Simulation summary

compound & space group & functional & remark & B_0 [GPa] \\
\hline
ThNBr & P4/nmm, #129 & PBEsol & doubtful: it relaxed to a cell whose proportions differ from the given one's by over 8% & 59 \\